* tetragonal Al3 Co4 Sn1 in P4/mmm, #123: hybrid DFT (HSE06) cell volume per atom 12.0 Å³ per atom
* rhombohedral Nb2 S3 V1 in R32, #155: DFT (LDA) cell volume per atom 14.2 Å³ per atom
* tetragonal Ni1 Pd3 Pt4 Si4 in I4̄2m, #121: DFT (PBEsol) lowest Γ-point phonon frequency excluding acoustic modes (imaginary reported as negative) 45.49 1/cm
* tetragonal C1 N5 Zr6 in P4/mmm, #123: hybrid DFT (HSE06) calculated band-gap energy 0.00 eV